Computed values

With r2SCAN + T-matrix, we obtain for Y_In in ZnInGaO₄ (R3m) (ordered cell, neutral defect) (remark: not checked against measurements; the real, disordered material conducts heat much less well) a lowest resonant phonon-scattering frequency (sharp or broad, from the scattering phase shifts) of 2.4 THz.